| Formula | Space group | Functional | Energy relative to zinc blende [meV/atom] |
|---|---|---|---|
| trigonal BeSe | P-3m1 | GFN1-xTB (tight binding) | 332.5 |